Within r²SCAN, W_i in CuAu-I Ga0.5Al0.5As (ordered phase of the alloy) (remark: the spin is unsure; a lower state may be missing) is found to have a number of unpaired spins in charge state +3 of 3, a number of unpaired spins in charge state +2 of 2, a number of unpaired spins in charge state +1 of 1, a number of unpaired spins in charge state 0 of 0.0, a W local moment for q = +3 (PAW sphere) of 2.05 μB and a W local moment for q = +2 (PAW sphere) of 1.35 μB.

Within r2SCAN+rVV10, Ni_i in zinc blende AlSb is found to have a Bader charge on Ni for defect charge state q = +1 of -0.36 e, a Bader charge on Ni for defect charge state q = 0 of -0.54 e and a Bader charge on Ni for defect charge state q = -2 of -1.59 e.